AgTaS3 (Cmcm) / HSE06 with spin–orbit coupling / number density of carriers of each sign without doping at 300 K 3.4e+15 cm⁻³ / number density of carriers of each sign without doping at 600 K 5.3e+17 cm⁻³ / number density of carriers of each sign without doping at 900 K 3.9e+18 cm⁻³
MgCd2O3 (Cmc2_1) / r²SCAN with spin–orbit coupling (remark: The undoped crystal's own electrons and holes change the coefficient by 10 μV/K or more up to 10¹⁸ per cm³ at 900 K, and the second set's often at heavier doping and lower temperature too. Those values hang on the gap, and on giving electrons and holes the same relaxation time. r2SCAN usually makes a gap too narrow. HSE06 gives these bands a gap of 2.27 eV) / number density of carriers of each sign without doping at 900 K 4.2e+16 cm⁻³
BaCa2As2 (P-3m1) / r²SCAN with spin–orbit coupling / number density of carriers of each sign without doping at 900 K 1e+16 cm⁻³
CaBi2Te4 (R-3m) / HSE06 with spin–orbit coupling / number density of carriers of each sign without doping at 300 K 9.4e+16 cm⁻³ / number density of carriers of each sign without doping at 600 K 2e+18 cm⁻³ / number density of carriers of each sign without doping at 900 K 8.5e+18 cm⁻³